Computed values

- tetragonal AuMg2BaGe in I4mm, #107: r2SCAN (remark: metallic, and in good metals electrons carry most of the heat) ratio of bulk modulus to shear modulus 1.78, longitudinal speed of sound 3.85 km s⁻¹, transverse speed of sound 2.18 km s⁻¹, Debye sound velocity v_D 2.43 km s⁻¹, Debye temperature θ_D 248 K, minimum phonon thermal conductivity 0.54 W m-1 K-1
- tetragonal IrRhYGe2 in I-4m2, #119: r2SCAN abs(C_Q) for Ge 16.1 MHz, max. NQR freq. (Ge) 2.65 MHz
- orthorhombic CrHfB2 in Amm2, #38: r2SCAN average Bader volume of Hf 12.0 Å^3, average Bader volume of Cr 10.9 Å^3, average Bader volume of B 9.5 Å^3
- hexagonal SnCuCe in P63/mmc, #194: r2SCAN local magnetic moment on Ce 1.02 μB
- tetragonal Ga2La4O in I4/mmm, #139: r2SCAN electron occupation of the 4p subshell per gallium atom 2.3, mean energy of the filled gallium 4p states measured from the Fermi level -1.09 eV, electron occupation of the 2p subshell per oxygen atom 4.7, mean energy of the filled oxygen 2p states measured from the Fermi level -5.32 eV
- triclinic Li2Fr2GeO4 in P-1, #2: r2SCAN m_h* at 17° from [10−1] 3.2 mₑ, m_h* at 17° from [101] 4.2 mₑ, hole mass m_h at 8° off the b-axis 22 mₑ
- tetragonal PdNi2Mo in P4/mmm, #123: r2SCAN width of the hyperbolic frequency range 0.00 eV, average interband ε₂ between 800 and 2500 nm 60
- monoclinic Cr3P2O8 in P21/c, #14: r2SCAN+U ratio of bulk modulus to shear modulus 2.26, longitudinal speed of sound 6.64 km s⁻¹, transverse speed of sound 3.50 km s⁻¹, Debye sound velocity v_D 3.91 km s⁻¹, Debye temperature θ_D 512 K, minimum phonon thermal conductivity 1.5 W m-1 K-1